DFT results

* Cu₂Pd (C2/m, no. 12), uniaxial strain ∥ [100]: +2.4%: DFT (PBEsol) (remark: without LO-TO splitting) highest Γ-point phonon frequency 245 1/cm